DFT results

## AgAlP₂Se₆ [C2, no. 5]
r2SCAN+rVV10 results
layer thickness between outermost nuclei: 3.40 Å
layer spacing in the crystal: 6.76 Å
shortest contact between layers: 3.85 Å

## InSnF3 [Cmcm]
r2SCAN+rVV10 results
layer thickness between outermost nuclei: 4.94 Å
layer spacing in the crystal: 7.06 Å
shortest contact between layers: 3.67 Å

## MnVBr₄ [P2/m, no. 10]
r2SCAN+U+rVV10 results
layer thickness between outermost nuclei: 3.05 Å
layer strain when freed: 0.0 %
layer spacing in the crystal: 6.23 Å
shortest contact between layers: 3.87 Å

## C₆H₄N₃NaO₃S [P2₁/c, no. 14]
r2SCAN+rVV10 results
layer thickness between outermost nuclei: 16.00 Å
layer spacing in the crystal: 17.64 Å
shortest contact between layers: 2.98 Å

## Ca₃MnBr₈ [R3̄m, no. 166]
r2SCAN+U+rVV10 results
layer thickness between outermost nuclei: 3.20 Å
layer strain when freed: -0.2 %
layer spacing in the crystal: 6.27 Å
shortest contact between layers: 3.88 Å

## C₈H₈Cu₂Mo₄N₄O₁₃ [P1̄, no. 2]
r2SCAN+rVV10 results
layer thickness between outermost nuclei: 10.87 Å
layer spacing in the crystal: 8.84 Å
shortest contact between layers: 2.25 Å

## Cs₃OF [P2₁/m, no. 11]
r2SCAN+rVV10 results
remark: The free layer's ionisation energy lies outside the usual range, so it may be wrong
layer thickness between outermost nuclei: 6.42 Å
layer spacing in the crystal: 9.25 Å
shortest contact between layers: 3.91 Å

## CoTaSe₄ [Pmn2₁, no. 31]
r2SCAN+rVV10 results
layer thickness between outermost nuclei: 3.38 Å
layer spacing in the crystal: 6.14 Å
shortest contact between layers: 3.60 Å

## TlYBr₄ [C2/m, no. 12]
r2SCAN+rVV10 results
layer thickness between outermost nuclei: 3.22 Å
layer spacing in the crystal: 5.97 Å
shortest contact between layers: 3.71 Å

## CoSb₂O₃Br₂ [P1̄, no. 2]
r2SCAN+U+rVV10 results
layer thickness between outermost nuclei: 5.91 Å
layer spacing in the crystal: 7.74 Å
shortest contact between layers: 3.75 Å

## BaSrPtAl [R3m, no. 160]
r2SCAN+rVV10 results
layer thickness between outermost nuclei: 4.13 Å
layer strain when freed: 2.2 %
layer spacing in the crystal: 8.48 Å
shortest contact between layers: 4.75 Å

## RhS₂O₆F₂ [P1̄, no. 2]
r2SCAN+rVV10 results
layer thickness between outermost nuclei: 6.38 Å
layer spacing in the crystal: 6.90 Å
shortest contact between layers: 2.84 Å

## BaCrC [P4/nmm]
r2SCAN+rVV10 results
layer thickness between outermost nuclei: 5.52 Å
layer strain when freed: -0.8 %
layer spacing in the crystal: 9.51 Å
shortest contact between layers: 4.78 Å

## Bi₃TeBr₇ [P3m1, no. 156]
r2SCAN+rVV10 results
layer thickness between outermost nuclei: 3.72 Å
layer strain when freed: 0.4 %
layer spacing in the crystal: 6.49 Å
shortest contact between layers: 3.83 Å

## C₆H₆BrCuNO₄ [P2₁/c, no. 14]
r2SCAN+rVV10 results
layer thickness between outermost nuclei: 12.27 Å
layer spacing in the crystal: 8.98 Å
shortest contact between layers: 2.40 Å

## Ba₈SrAu₆ [R3̄, no. 148]
r2SCAN+rVV10 results
layer thickness between outermost nuclei: 7.26 Å
layer strain when freed: 0.0 %
layer spacing in the crystal: 11.24 Å
shortest contact between layers: 4.78 Å